Computed values

At the r²SCAN with HSE06 band edges level, a gadolinium atom occupying a zinc lattice site in monoclinic Zn₃Se₂S (Cc) (site 4a at 0 0.08 0, in the growth that favours it most) shows a formation energy at the VBM for charge state +1 of -0.06 eV and a formation energy at the VBM for charge state 0 of 2.59 eV. At the r²SCAN+rVV10 with HSE06 band edges level, a sulfur atom occupying a nitrogen lattice site in alpha-TiNI (Pmmn) (in equilibrium with the phases into which the crystal would decompose) (remark: further charges may be stable) shows a formation energy at the VBM for charge state +1 of 0.60 eV. According to r²SCAN with HSE06 band edges, a tantalum atom occupying a tungsten lattice site in gamma-WO₃ (site 4e at 0.03 0.03 0.28, in the growth that favours it most) has a formation energy at the VBM for charge state +2 of -0.53 eV and a formation energy at the VBM for charge state -1 of 2.65 eV. According to r²SCAN with HSE06 band edges, a platinum atom occupying a lanthanum lattice site in hexagonal La₂O₃ (P-3m1) (in the growth that favours it most) (remark: further charges may be stable) has a formation energy at the VBM for charge state +3 of -1.87 eV, a formation energy at the VBM for charge state +2 of -1.15 eV and a formation energy at the VBM for charge state +1 of -0.06 eV. At the r²SCAN with HSE06 band edges level, a native magnesium interstitial in bridgmanite (MgSiO₃) (Pnma) (in the growth that favours it most) (remark: further charges may be stable) shows a formation energy at the VBM for charge state +1 of 3.84 eV and a formation energy at the VBM for charge state 0 of 7.72 eV. According to r²SCAN with HSE06 band edges, Nb on Hf's site in Hf3ZrO8 (P1) (site 1a at 0 0.5 0.44, in the growth that favours it most) has a formation energy at the VBM for charge state +1 of -3.44 eV, a formation energy at the VBM for charge state 0 of 0.52 eV and a formation energy at the VBM for charge state -1 of 4.89 eV. At the r²SCAN with HSE06 band edges level, Cl on O's site in pseudowollastonite-type BaGeO3 (C2/c) (site 8f at 0.22 0.41 0.39, in the growth that favours it most) shows a formation energy at the VBM for charge state +1 of -1.56 eV. At the r²SCAN with HSE06 band edges level, a cobalt atom occupying a magnesium lattice site in tetragonal Ag₂MgGeO₄ (I-4) (in equilibrium with the phases into which the crystal would decompose) (remark: further charges may be stable) shows a formation energy at the VBM for charge state +2 of 0.13 eV and a formation energy at the VBM for charge state +1 of -0.29 eV. According to r²SCAN+rVV10 with HSE06 band edges, a native tin interstitial in monoclinic ZrSnF₆ (P2/c) (in the growth that favours it most) has a formation energy at the VBM for charge state +1 of 0.12 eV. At the r²SCAN+rVV10 with HSE06 band edges level, a chlorine atom occupying an oxygen lattice site in tetragonal TmOI (P4/nmm) (in the growth that favours it most) (remark: further charges may be stable) shows a formation energy at the VBM for charge state +1 of -0.95 eV. At the r²SCAN+rVV10 with HSE06 band edges level, interstitial Th in ThNBr (P4/nmm) (in the growth that favours it most) shows a formation energy at the VBM for charge state +4 of -1.33 eV and a formation energy at the VBM for charge state +3 of -0.02 eV. According to r²SCAN with HSE06 band edges, a gadolinium atom occupying a magnesium lattice site in low-pressure Mg₃BN₃ (site 2b at 0 0 0.25, in the growth that favours it most) has a formation energy at the VBM for charge state +1 of -0.92 eV, a formation energy at the VBM for charge state 0 of 1.55 eV and a formation energy at the VBM for charge state -1 of 4.78 eV. According to r²SCAN+rVV10 with HSE06 band edges, a sulfur-on-antimony antisite in kermesite (Sb₂OS₂) (P-1) (site 2i at 0.01 0.16 0.13, in the growth that favours it most) has a formation energy at the VBM for charge state +1 of 1.01 eV. At the r²SCAN with HSE06 band edges level, a native tungsten interstitial in tetragonal CaWO₄ (in the growth that favours it most) (remark: further charges may be stable) shows a formation energy at the VBM for charge state +1 of 0.65 eV. According to r²SCAN with HSE06 band edges, a europium atom occupying a strontium lattice site in rhombohedral SrTiO₃ (R-3c) (in the growth that favours it most) (remark: By its imaginary polar vibration the perfect crystal would distort at 0 K, and these numbers are for the undistorted form) has a formation energy at the VBM for charge state 0 of 0.03 eV. At the r²SCAN with HSE06 band edges level, Sn on Bi's site in Ba2Bi2O5 (P21/c) (in the growth that favours it most) shows a formation energy at the VBM for charge state +1 of -0.44 eV. At the r²SCAN with HSE06 band edges level, an aluminum atom occupying a germanium lattice site in orthorhombic Y₄GeO₈ (Pnma) (in the growth that favours it most) (remark: further charges may be stable) shows a formation energy at the VBM for charge state -1 of 2.45 eV. At the r²SCAN with HSE06 band edges level, a magnesium atom occupying a lanthanum lattice site in cubic La₃YO₆ (Ia-3) (in the growth that favours it most) shows a formation energy at the VBM for charge state +2 of 0.84 eV. According to r²SCAN with HSE06 band edges, a tungsten-on-zirconium antisite in α-ZrW₂O₈ (in the growth that favours it most) (remark: further charges may be stable) has a formation energy at the VBM for charge state +2 of -5.14 eV, a formation energy at the VBM for charge state +1 of -2.06 eV, a formation energy at the VBM for charge state 0 of 1.64 eV, a formation energy at the VBM for charge state -1 of 5.91 eV and a formation energy at the VBM for charge state -2 of 11.74 eV. At the r²SCAN with HSE06 band edges level, interstitial F in Ba(BF4)2 (C2/m) (in the growth that favours it most) shows a formation energy at the VBM for charge state +1 of 0.53 eV. According to r²SCAN with HSE06 band edges, Cl on O's site in BaAu2O4 (I41/a) (in equilibrium with the phases into which the crystal would decompose) (remark: further charges may be stable) has a formation energy at the VBM for charge state +1 of 1.18 eV. According to r²SCAN with HSE06 band edges, K on Mg's site in perovskite KMgF3 (Pm-3m) (in the growth that favours it most) (remark: further charges may be stable) has a formation energy at the VBM for charge state 0 of 2.02 eV. According to r²SCAN with HSE06 band edges, a carbon atom occupying an oxygen lattice site in orthorhombic Nb₂O₂(SO₄)₃ (Pna2₁) (site 4a at 0.21 0.47 0.04, in the growth that favours it most) has a formation energy at the VBM for charge state +2 of 0.09 eV. At the r²SCAN with HSE06 band edges level, a holmium atom occupying a copper lattice site in monoclinic CuNbO₃ (P2₁/c) (in the growth that favours it most) (remark: further charges may be stable) shows a formation energy at the VBM for charge state +2 of -0.62 eV and a formation energy at the VBM for charge state +1 of 1.16 eV.